DFT results

| compound | case | theory | remark | quadrupole coupling C_Q of ¹⁷O [MHz] |
|---|---|---|---|---|
| amorphous InGaZnO4 of low density (4.75 g/cm³) | O atom (bonded to 1 In, 1 Ga and 2 Zn; 3.98 Å from the defect) at interstitial H (charge -1; as a hydroxyl; nearest metals Ga at 2.4 Å, Zn at 2.6 Å, In at 2.6 Å, Ga at 3.0 Å and Ga at 3.1 Å) | HSE06 on r2SCAN geometries | such values missed their lab check; a learned potential made the glass; metals trap two of the electrons, and in HSE06 such forms are almost never as stable as charge +1; includes a lasting rearrangement of the glass; the sign means little, as η is near 1 | 1.83 |